First-principles data

Crystal  Symmetry  Theory  Remark  Result
Cu6InO8  Fm-3m  r2SCAN  -  maximum magnetic moment on an individual atom 0.54 μ_B; saturation magnetisation μ_0M_s 0.05 T; absolute value of the spin polarization at E_F 4 %; energy of the lowest non-ferromagnetic order relative to the ferromagnetic state -44 meV per magnetic atom
La3Cu5  Cmcm  r2SCAN  the magnetic order is undecided  maximum magnetic moment on an individual atom 0.10 μ_B; saturation magnetisation μ_0M_s 0.02 T; absolute value of the spin polarization at E_F 3 %